DFT results

At the r2SCAN+D3(BJ)-ATM level, a (11-20)-oriented Ba2Zn2O2SeTe surface [P3m1, no. 156] (d_slab = 6.3 Å) shows an ionization potential of 4.51 eV.
At the SevenNet-l3i5 (machine-learned potential) level, RhCo2Ni [I4/mmm, no. 139] shows a lowest optical phonon at the zone centre (negative if imaginary) of 143.2 cm⁻¹.
According to r2SCAN-L, a neutral cobalt interstitial in HfCoSi [Pnma, no. 62] (24-atom cell, μ_i = μ_i(pure element)) (remark: doubtful: it includes the strain energy of another functional's geometry) has a defect formation energy of 2.52 eV.
At the HISS level, a (110)-oriented Gd3CuO6 surface [P-1, no. 2] (d_slab = 5.9 Å) (remark: doubtful: the cells may differ in a second way, such as a distortion that only some of them made, so their differences needn't come from the stated change) shows an electron affinity of 4.14 eV.
At the LDA level, the neutral indium vacancy (site 1 of 8) in a sheet of In8TeS2Se5 (32 atoms/cell) (remark: doubtful) shows a net spin moment of the cell of 0.329 μB and a largest spin moment on one atom of 0.061 μB.
At the vdW-DF3-opt1 level, a (101)-oriented HfTa4Nb5 surface [P4/mmm, no. 123] (d_slab = 12.9 Å) shows a work function of 3.97 eV.
At the r²SCAN level, Sr2Au3Al4Sb [P-4m2, no. 115] shows a density of states within about 0.4 eV of the Fermi level of 0.404 states/eV per atom.
At the GGA-PBEsol level, a neutral Al vacancy (next to 8 Al and 2 Rh) in LaRhAl11 [P-1] (26-atom cell, from the pure elements) shows a defect formation energy of 0.46 eV.
According to HSE06, the (100) surface of YPt2Cu [I4/mmm] (10.2 Å film) (remark: doubtful: it includes the strain energy of another functional's geometry) has a surface energy of 1.57 J/m².
According to HSE06, Ti2Cu3Ga [P2/m, no. 10] has a net moment of 0.55 μB per atom.
According to rVV10, a neutral sulfur antisite on the iodine site (3-fold site) in Sb2SSeI2 [Pm, no. 6] (24 atoms/cell) has a calculated widest gap near the Fermi level of 0.858 eV and a calculated gap between filled and empty levels of 0.000 eV.
According to HSE06, the neutral molybdenum vacancy in molybdenum trioxide [Pnna, no. 52] (O-rich environment, 32 atoms per supercell) (remark: doubtful: it includes the strain energy of another functional's geometry) has a defect formation energy of 3.98 eV.
At the r²SCAN level, a (110)-oriented Ba2SrCl6 surface [Immm, no. 71] (d_slab = 8.2 Å) shows a surface energy of 0.21 J/m².
According to HSE06, a (311)-oriented gamma′-TaCo3 surface (d_slab = 4.3 Å) has a net moment of 0.94 μB per atom.
At the r2SCAN+SOC level, a (100)-oriented MoGeSi surface [P4/nmm, no. 129] (d_slab = 6.8 Å) shows a density of states within about 0.2 eV of the Fermi level of 0.407 states/eV per atom.
According to HSE03, ScRh2PtB [P4/mmm] has a density of states within about 0.4 eV of the Fermi level of 0.081 states/eV per atom.
According to r²SCAN, Ta substituting for Y (site 4 of 4) in Ba3Y4O9 [R3] (8.33% Ta) has a net spin moment of the cell of 2 μB and a largest spin moment on one atom of 0.099 μB.
According to HSE06, a (110) film of Mg2AuAg (about 9 Å thick, with Cd for the outermost Ag) (remark: doubtful: the k-mesh, or the interpolation on it, may be too coarse) has a work function of 4.14 eV.
According to GGA-PBEsol, Cu6BiSbSe8 [Amm2, no. 38] has a volume of 22.7 Å³ per atom.
At the N12 level, a (110)-oriented RhPtNiGa surface [F-43m, no. 216] (d_slab = 8.4 Å) shows a work function of 4.62 eV.
At the r2SCAN+D3(BJ) level, phosphorus at the tin position in cubic antiperovskite Ca3SnO (1 out of 8) (remark: doubtful) shows a net spin moment of the cell of 0.250 μB and a largest spin moment on one atom of 0.006 μB.
At the r²SCAN level, a (001)-oriented PtBiSb surface [P213, no. 198] (d_slab = 9.9 Å) shows a mean distance to the nearest neighbour of 2.662 Å, a distance between the film's outermost nuclei of 8.157 Å and a shortest distance between two atoms of 2.612 Å.
At the WC level, the (10-10) surface of AgCrTe2 [R-3m] (3.4 Å film) shows a net moment of 0.79 μB per atom.
At the HISS level, a (100)-oriented TiRuSi surface [Pnma, no. 62] (d_slab = 9.0 Å) shows a calculated band gap of 0.00 eV.